Calculated properties

- Ba₂VO₄ in I4/mmm, (001) surface plane, t_film = 6.6 Å: HSE (remark: doubtful: this k-mesh is coarse for a metal) VBM depth below vacuum 2.64 eV
- Rb₂NaMnO₄ in P2₁/m, (010) surface plane, t_film = 11.9 Å: HSE VBM depth below vacuum 5.18 eV
- GaAlSe₃ in R3c, (11-20) surface plane, t_film = 6.4 Å: r²SCAN (remark: doubtful: the cells may differ in a second way, such as a distortion that only some of them made, so their differences needn't come from the stated change) VBM depth below vacuum 5.87 eV
- ordered In₀.₅Al₀.₅Se in P-1, (100) surface plane, t_film = 14.8 Å: LDA VBM depth below vacuum 5.02 eV
- InTaOBr₄ in C2, freestanding sheet, 1-layer slab: HSEsol+SOC VBM depth below vacuum 6.65 eV
- CuV₂F₁₂, O-for-F substitution (site 6 of 6) in a sheet, 2.08% O substitution: HSE (remark: doubtful) VBM depth below vacuum 10.05 eV
- Zn₂SnGeAs₄ in I-4, (100) surface plane, t_film = 5.7 Å: HSEsol VBM depth below vacuum 5.21 eV
- In₂AlAsSb₂ in I-4m2, (100) surface plane, t_film = 6.6 Å: MS-B86bl VBM depth below vacuum 4.67 eV
- InSnSb in P6₃mc, (11-20) surface plane, t_film = 6.4 Å: r²SCAN VBM depth below vacuum 4.23 eV
- Hf₄ZrS₈Te₂ in C2/m, freestanding sheet, 1-layer slab: HSE06+D3 VBM depth below vacuum 5.50 eV
- Cs₂YbCl₄ in I4/mmm, (100) surface plane, t_film = 10.6 Å: HSE (remark: doubtful) VBM depth below vacuum 3.75 eV
- LaSeO₃F in P2₁/m, (010) surface plane, t_film = 14.7 Å: HSE12s (remark: doubtful: the cells may differ in a second way, such as a distortion that only some of them made, so their differences needn't come from the stated change) VBM depth below vacuum 7.53 eV
- FrAuI2Cl in I4/mmm, (100) surface, 12.2 Å film: HISS VBM depth below vacuum 6.75 eV
- zircon-type ScVO4 in I41/amd, (110) surface, 7.2 Å film: GGA-PBEsol VBM depth below vacuum 7.70 eV
- SnHgSe₂ in R3m, freestanding sheet, 1-layer slab: LDA (remark: doubtful) VBM depth below vacuum 5.04 eV
- ZnPS₃, neutral missing S atom (site 2 of 3) in a sheet, 30-atom supercell: LDA (remark: doubtful) VBM depth below vacuum 6.39 eV
- CsLiPbSe2, (001) film, about 10 Å thick (on the ordered crystal's own axes), with Tl for the outermost Cs: mTASK VBM depth below vacuum 4.65 eV
- Sc₂Se₂Te in Immm, (100) surface plane, t_film = 5.9 Å: GGA-PBEsol VBM depth below vacuum 4.60 eV
- Ba₂SrS₃ in P-3m1, (10-10) surface plane, t_film = 3.8 Å: SCAN VBM depth below vacuum 3.60 eV
- AsS₂, neutral missing S atom (next to 1 S) in a sheet, 30-atom supercell: HISS VBM depth below vacuum 6.30 eV
- MgSn₃O₄, freestanding sheet: GGA-PBEsol VBM depth below vacuum 5.03 eV
- Cs₂Cd₂SPo₂ in C2/m, (010) surface plane, t_film = 7.1 Å: BLYP VBM depth below vacuum 3.75 eV
- ZrPt₂S₂Se₄ in Cm, freestanding sheet, 1-layer slab: r2SCAN+D3(BJ) (remark: doubtful) VBM depth below vacuum 5.91 eV
- ZrNbNO3 in P21, (100) surface, 10.0 Å film: GGA-PBEsol VBM depth below vacuum 7.00 eV
- Bi₂InS₄Cl in C2/m, (010) surface plane, t_film = 3.9 Å: r²SCAN VBM depth below vacuum 6.73 eV
- antifluorite Mg2Ge in Fm-3m, (110) surface, 11.2 Å film: MGGAC VBM depth below vacuum 4.33 eV
- Zn₂GaPN₄ in I-4, (100) surface plane, t_film = 4.5 Å: vdW-DF2 VBM depth below vacuum 5.89 eV
- Ba₂CaB₂S₆ in C2/m, (100) surface plane, t_film = 5.0 Å: HSE VBM depth below vacuum 4.82 eV
- Ra₂PbTeO₆ in Fm-3m, (110) surface plane, t_film = 9.2 Å: HSE VBM depth below vacuum 5.26 eV
- Pb4SnS5 in I4/m, (110) surface, 19.7 Å film: GGA-PBEsol VBM depth below vacuum 4.01 eV
- ZrP2O6F2 in P-3m1, sheet, 1 layer: LDA VBM depth below vacuum 8.20 eV
- ZrSn₃Se₈ in P2/m, freestanding sheet, N = 2 layers: OFR2 VBM depth below vacuum 6.10 eV